Cd12GdHg2LiS16 (No. 121) by r2SCAN+rVV10 (remark: the magnetic order is undecided) => largest atomic moment 6.97 μB, magnetisation 0.10 T, lead of parallel spins over the best other order -1 meV per magnetic atom
NaBiCd4O4(BO3)2 (Pnma), (010) surface by r2SCAN => surface energy 0.84 J/m²
Nb2PbS4Sn (No. 156), element: Sn by r2SCAN+rVV10 => range of the isomer shifts of ¹¹⁹Sn's sites 0.12 mm/s, quadrupole splitting of ¹¹⁹Sn 1.12 mm/s
3R-MoS2 (R3m) by the RPA on parting layers (on PBEsol's orbitals, with rev-vdW-DF2's spacing and relaxation) => exfoliation energy by the RPA 22.2 meV/Å²
H8Si9C4O15F6 (No. 1) by an optimally tuned hybrid (PBE-based) => computed excess of the least direct gap over the band gap, by the optimally tuned hybrid 0.00 eV, tuned share of exact exchange at short range 43.2 %, spread of the Wannier function that it's tuned on 1.92 Å²
Hf3Li4Mg24O40Zn8 (No. 1), V_O by the study of a defect in DD-RSH-CAM (with r2SCAN's lattice and size correction) => defect's deepest level by DD-RSH-CAM, from the nearer band edge 2.74 eV, anion vacancy's donor level below the conduction-band bottom, by DD-RSH-CAM 2.56 eV
Ru3Ga2Sb5 (I4/mmm) by r2SCAN+rVV10 => net moment 0.00 μB per atom
Ag2CrGe8Te11(1 3 0) slab (No. 1) by r2SCAN => surface energy 0.28 J/m²
Au4O8Ti3 (No. 166) by r2SCAN => volume 12.9 Å³ per atom
AlBO3 (No. 15) by DD-RSH-CAM => computed excess of the least direct gap over the band gap by DD-RSH-CAM 0.23 eV
Ba3O9TiZr2 (No. 164) by HSE06 => volume 14.0 Å³ per atom
Ge2Tc4Zr (No. 65) by r2SCAN => energy of formation -0.31 eV per atom
B31 GeRh by r2SCAN => bulk modulus 167 GPa
LiO2SiTi2 (No. 194) by r2SCAN => density 4.17 g/cm³, energy above competing phases 102 meV/atom, cohesive energy 5.63 eV/atom, states at Fermi level 0.29 per eV per atom
NO3Sr2Ta (No. 71) by r2SCAN => net moment 0.00 μB per atom
CrO8SiTe (No. 20) by r2SCANh => energy of formation -1.69 eV per atom